First-principles data

With PBE, we obtain for Sn3Ge6Se4S2Te3 (Cm, no. 8) an energy of mixing ΔE_mix (reference states: SnGe2Se2Te and SnGe2S2Te, both in space group P3m1) of 0.430 meV atom⁻¹.
With LDA, we obtain for Sn3Ge6SeS5Te3 (P31m, no. 157) (remark: doubtful: it includes the strain energy of another functional's geometry) an energy of mixing ΔE_mix (reference states: SnGe2Se2Te and SnGe2S2Te, both in space group P3m1) of 0.034 meV atom⁻¹.